First-principles data

At the hybrid DFT (HSE06) level, ordered GaSi₀.₅Ge₀.₅O₃ in P31m, no. 157 shows a computed band gap of 4.64 eV.
According to DFT (LDA), a neutral Ir vacancy in IrZnGa4 in I4/mcm (24-atom cell) has a density of states within about 0.4 eV of the Fermi level of 0.404 states/eV per atom.
At the DFT (r2SCAN) level, Ba substituting for Cs (next to 1 Cl and 5 I) in Cs4ClI3 in Cmmm (1 in 16) (remark: doubtful) shows a net spin moment of the cell of 0.482 μB and a largest spin moment on one atom of 0.061 μB.
According to r²SCAN+D3(BJ), N substituting for O (site 3 of 6) in CdSn3Zn2O6 in Pm (1 in 12) has a change in volume per atom of -2.729 %.
At the LDA+U level, the (100) surface of MnAuO3 in P21/m (13.3 Å film) (remark: not the ground state) shows a magnetic moment of 0.68 μB per atom.
According to DFT-PBEsol, a Lu(Sn) center (10-fold site) in Pt₂Sn₃ in P6₃/mmc, no. 194 (with 4.17% lutetium) has a density of states within about 0.4 eV of the Fermi level of 0.328 states/eV per atom.
At the DFT (r2SCAN) level, the (010) surface of BaPb4Se5 in Immm (6.2 Å film) shows an ionization energy of 4.36 eV.
According to DFT-PBEsol, the Au₄Cu₂Zn₃(001) surface in C2/m, no. 12 (5.9 Å thick) has a surface energy of 1.03 J/m².
According to v2-sregTM, the Ir₂Rh(001) surface in Immm, no. 71 (8.1 Å thick) has a work function of 4.85 eV.
At the vdW-DF3-opt2 level, the SrCaZnAs₂(100) surface in Cmc2₁, no. 36 (8.5 Å thick) shows a computed smallest direct gap of 0.510 eV.
At the r²SCAN+rVV10 level, a Zr(W) center in WTi₂VC₄ in P1̄, no. 2 (1 out of 4) (remark: doubtful: it includes the strain energy of another functional's geometry) shows a substitution energy of -1.09 eV.
According to DFT (r2SCAN), a Ta(Zn) center in ilmenite zinc metastannate (1 out of 8) has a substitution energy of -0.69 eV.
At the DFT-PBEsol level, AgZnGaTe₃ in Cm, no. 8 (remark: without LO-TO splitting) shows a highest zone-center phonon of 215 cm⁻¹.
At the r²SCAN+D3(BJ)+SOC level, the (110) surface of MgZrPtPd in F-43m (13.7 Å film) (remark: doubtful: it includes the strain energy of another functional's geometry) shows a surface energy of 1.81 J/m².
According to CHGNet 0.3.0 (machine-learned potential), NiPdF10 in P-1 (remark: doubtful: it includes the strain energy of another functional's geometry) has an energy of mixing from PdF5 and NiF5 in the C2/c structure of -18.05 meV/atom.
According to DFT (r2SCAN), ordered InGa₃As₀.₅P₀.₅Bi₃ in Imm2, no. 44 has a volume of 30.6 Å³ per atom.